DFT results

V2Ru4ZnSi (vanadium ruthenium zinc silicide) [P4/nmm], +3% biaxial strain in the (100) plane by r2SCAN => mean atomic volume 14 A^3/atom
Mg-Os-Ga compound Mg2OsGa3 [R-3m] by SevenNet-l3i5 (machine-learned potential) => mean atomic volume 17 A^3/atom
La-Zn-Ag-In compound La4ZnAg2In [R-3m] by PET-MAD-S 1.6 (machine-learned potential) => C44 11.70 GPa, polycrystalline Poisson's ratio ν (Hill average) 0.383, polycrystalline longitudinal sound velocity 3.073 km s⁻¹, transverse elastic wave velocity in the polycrystal 1.339 km s⁻¹, θ_D^el 148.4 K
CaSi4O4 [I41/amd] by r2SCAN => mean atomic volume 21 A^3/atom
Au-Ag-Cu-Sn compound Au7AgCuSn3 [Imm2], -2.4% uniaxial strain along [010] by HSE06 => theoretical bandgap 0.0 eV
ordered Cu2NiSi0.5Ge0.5O5 [Cm], +2.25% uniaxial strain along [001], other dimensions held by r2SCAN => average distance from each atom to its closest neighbor 1.803 Å, d_min(Ni–first shell) 2.024 Å, longest Ni bond length in the first coordination shell 2.182 Å
La2Pd4Al3Si [P-4m2] by r2SCAN+SOC => formation energy per atom -0.9 eV per atom
ordered Ba0.5Sr0.5PbTe2 [P2/m] by r2SCAN => mean atomic volume 38 A^3/atom
AgMnTe2 (silver manganese telluride) [R3m] by SevenNet-l3i5 (machine-learned potential) (remark: not the ground state; without LO-TO splitting) => ω_max(Γ) 177 cm^-1
NaCaLuH6 (sodium calcium lutetium hydride) [P-6], +1.6% biaxial strain in the (11-20) plane by MN15 => theoretical lowest direct band-gap energy E_dir 6.499 eV
TiS2 (titanium sulfide) [P63/mmc] by r2SCAN+D3(BJ) => density of states N(E) averaged over approximately E_F ± 0.2 eV 0.228 states/eV per atom
In5N2As2Sb [R3m], -2% uniaxial strain along [0001] by SOGGA => mean atomic volume 23 A^3/atom
Sc2InS (scandium indium sulfide) [R-3m] by LDA => density of states N(E) averaged over approximately E_F ± 0.2 eV 0.487 states/eV per atom, avg. Fermi velocity v_F 4.027 10⁵ m/s, shear modulus (VRH average) 49.20 GPa, E_VRH 125.0 GPa, C11 155.2 GPa, C12 40.43 GPa
double perovskite Ba2CuOsO6, -4.5% biaxial strain in the (001) plane, other dimensions held by PBEsol => density of states N(E) averaged over approximately E_F ± 0.2 eV 0.622 states/eV per atom, spin polarization near E_F 50.03 %, largest atomic spin magnetic moment 0.508 Bohr magnetons, ⟨σ_∥⟩ (tension positive) -17.14 GPa
CdO (cadmium oxide) [Fm-3m], +1.6% biaxial strain in the (001) plane, other dimensions held by MGGAC => theoretical lowest direct band-gap energy E_dir 1.346 eV [expt.: unstrained CdO (Fm-3m): smallest direct gap 2.28 eV]
C2H3AgClN [P21/m] by HSE06+D3(BJ) => absorption edge at α = 10 μm⁻¹ 4.895 eV, 589 nm reflectivity 8.480 %, 589 nm refractive index 1.822, k at 589 nm 0.000, 193 nm refractive index 1.859, k at 193 nm 0.474
Mg-Ta-Fe compound MgTa3Fe8 [R3m] by MACE-MPA-0 (machine-learned potential) => shear modulus (VRH average) 68.16 GPa, E_VRH 181.9 GPa, C11 283.7 GPa, C12 138.0 GPa, C13 129.2 GPa, C33 284.4 GPa
LiIO3 [P63], +2% uniaxial strain along [0001] by PBEsol => E(ε) − E(0) 0.612 meV/atom, uniaxial stress (tension positive) 1.118 GPa
ZnMoF6 [I4/mmm] by r2SCAN => lattice constant a 5.614 Å, c 7.938 Å, density 3.654 g/cm3, average distance from each atom to its closest neighbor 1.967 Å
FePtCo14 [Amm2] by PBEsol => density of states N(E) averaged over approximately E_F ± 0.4 eV 1.032 states/eV per atom, spin polarization near E_F -48.43 %, largest atomic spin magnetic moment 2.538 Bohr magnetons
ScPbIO6 [P312] by MACE-MPA-0 (machine-learned potential) => lowest optical phonon frequency at Γ (imaginary shown as negative) 66.64 cm^-1
La2CuAu3In4 [P-4m2] by SCAN+rVV10 (remark: doubtful: it includes the strain energy of another functional's geometry) => formation energy per atom -0.7 eV per atom
Li4SrAs2 (lithium strontium arsenide) [R-3m] by PBEsol => hole eff. mass (directional harmonic avg.) 0.339 m₀
Zr-Pt-Ag compound ZrPt6Ag [P4/mmm], -2.4% biaxial strain in the (001) plane by WC => theoretical bandgap 0.0 eV
Ge2N2O [Imm2], +1% biaxial strain in the (100) plane by HSE06@PBE => theoretical lowest direct band-gap energy E_dir 4.347 eV
ordered Cs1.5K1.5Sb [R-3m] by HSE06 => theoretical lowest direct band-gap energy E_dir 0.166 eV
wurtzite ZnO, +2.25% shear strain between [11-20] and [1-100] by LDA (VWN) => theoretical lowest direct band-gap energy E_dir 0.698 eV [expt.: unstrained ZnO (wurtzite, P63mc): band gap 3.2 eV]
V-Ni compound VNi [Amm2] by r2SCAN => formation energy per atom -0.1 eV per atom
Fe-Co-Al compound Fe3Co2Al3 [R3m], at 12 GPa by r2SCAN (remark: doubtful) => magnetic moment 0.5 μ_B/atom
ordered CoNiGe0.5Si0.5 [P4/mmm] by PBEsol => density 7.500 g/cm3, average distance from each atom to its closest neighbor 2.272 Å, lattice constant a 3.742 Å, c 10.63 Å, mean bond length between the Co site and its 10 nearest neighbours 2.498 Å
MgTiF6 (magnesium titanium fluoride) [Fm-3m] by r2SCAN (remark: doubtful) => electron band mass 6.21 m₀
Zr-Ni compound Zr3Ni4 [I4/mmm] by r2SCAN => density of states N(E) averaged over approximately E_F ± 0.2 eV 0.821 states/eV per atom